Calculated properties

PtNiSi (F-43m), at 10 GPa
functional: DFT-LDA
remark: without LO-TO splitting
highest-frequency Γ mode without LO–TO splitting: 315 cm^-1

ordered Mg₀.₂₅Zn₀.₇₅O (P3m1), +2.4% biaxial strain parallel to (112̄0)
functional: DFT (PBEsol)
remark: without LO-TO splitting
highest-frequency Γ mode without LO–TO splitting: 570 cm^-1